Sc2Al [I4/mmm]
functional: r2SCAN
computed electronic band gap: 0.0 eV

SiSSe [C2/m], -1.5% biaxial strain in the (001) plane
functional: HSE06+D3
computed electronic band gap: 3.4 eV

Sr2AlO3H [I4mm], +3% biaxial strain in the (110) plane, other dimensions held
functional: HSE06
computed electronic band gap: 5.2 eV

SrCdAsI [R-3m]
functional: r2SCAN+rVV10
computed electronic band gap: 1.1 eV

HfPt2Ni [I4/mmm]
functional: PBEsol+DMFT
computed electronic band gap: 0.0 eV

CaGa2O4 [P21/m]
functional: LMBJ
computed electronic band gap: 6.1 eV

YAlO3 perovskite, +1.2% uniaxial strain along [100]
functional: HSE06
computed electronic band gap: 7.4 eV

Ca2AsPS6 [R3]
functional: HISS
computed electronic band gap: 3.9 eV

InGa3P3As [Amm2], -0.5% uniaxial strain along [001]
functional: HSE06
computed electronic band gap: 1.7 eV

ZrS2 [R-3m], +1.5% biaxial strain in the (0001) plane
functional: HSE06+D3(BJ)
computed electronic band gap: 1.6 eV
experiment: unstrained ZrS2 (C6, P-3m1): band gap = 1.68 eV (indirect)

TiPdSn [F-43m], on the lattice of HfPdSn
functional: HSE06
computed electronic band gap: 0.7 eV

CaO [P63/mmc]
functional: WC
computed electronic band gap: 3.0 eV
experiment: CaO (Fm-3m): band gap = 6.9 eV (direct, from optical data)